First-principles data

Rb2Na2CmO4 (space group C2/m) / DFT-r2SCAN / avg. Bader charge (Rb): 0.79 e / avg. Bader charge (Na): 0.84 e / average QTAIM charge on Cm: 2.19 e / avg. Bader charge (O): -1.37 e
Pu3NaK4O12 (space group Im-3m) / DFT-HSE06 / calculated bandgap: 2.32 eV
PaTl2SbO6 (space group Fm-3m) / DFT-r2SCAN / energy above the convex hull: 32 meV/atom / cohesive energy per atom: 5.15 eV per atom / D_calc: 9.61 g cm⁻³ / DFT+SOC formation energy: -2.111 eV per atom
Ca2MgPt4Ga3 (space group P-4m2) / DFT-r2SCAN / imaginary part of the interband dielectric function at 3 eV: 7.8 / imaginary part of the interband dielectric function at 5 eV: 5.6
Pt3Mn2Sr (space group P6/mmm) / DFT-r2SCAN / average Bader volume of Sr: 18.1 Å^3 / average Bader volume of Mn: 12.1 Å^3 / average Bader volume of Pt: 23.4 Å^3
Eu2CuS2O12H4 (space group P2_1/c) / DFT-r2SCAN / G-modulus: 29.7 GPa / elastic modulus (E): 77.5 GPa / Poisson's ratio: 0.30 / D_calc: 4.47 g cm⁻³ / bulk modulus of elasticity: 64.7 GPa / A^U: 0.54
EuDy2S4 (space group Pnma) / DFT-r2SCAN / average Bader volume of Eu: 20.1 Å^3 / average Bader volume of Dy: 15.6 Å^3 / average Bader volume of S: 29.1 Å^3
ThAc2LaP4 (space group P2/m) / r²SCAN+rVV10 / shortest Th–P bond length: 2.95 Å / shortest La–P bond length: 3.01 Å / shortest Ac–P bond length: 3.09 Å
Nb2SnAuS4 (space group P-3m1) / DFT-r2SCAN / real dielectric function ε_1(633 nm): 6.2 / absorptive part ε_2 of the complex permittivity for 633 nm light: 14
SnSrBaSe4 (space group Ama2) / r²SCAN+rVV10 / shortest Sn–Se bond length: 2.52 Å / shortest Sr–Se bond length: 2.97 Å / shortest Ba–Se bond length: 3.19 Å
Pd3Ca2Ge4Si (space group P-4m2) / DFT-r2SCAN / average volume per atom: 18.5 Å3/atom
SnRuLa3 (space group Pm) / DFT-r2SCAN / ρ × λ (worst axis): 52.7 ×10⁻¹⁶ Ω m² / transport spin polarization: 5 %
VZr3S8 (space group R-3m) / r²SCAN+rVV10 / bulk modulus of elasticity: 28.5 GPa
MgScLa2 (space group P4/mmm) / DFT-r2SCAN / average volume per atom: 31.1 Å3/atom
Nb3Ti5 (space group Pmm2) / DFT-r2SCAN / Ti 3d PDOS at E_F (states/eV/Ti atom): 1.02 / Nb 4d PDOS at E_F (states/eV/Nb atom): 0.83
Na2MnUSe4 (space group P2/m) / DFT-r2SCAN / density-of-states mass of conduction electrons: 3.3 m0 / effective density of states at the conduction band edge at 300 K: 1.5e+20 per cm³ / energy difference from the first conduction band to the next with the same spin: 0.20 eV / absolute energy difference between the majority- and minority-spin conduction band edges: 0.79 eV / hole effective mass m_p*: 1.9 m0 / hole DOS effective mass: 4.9 m0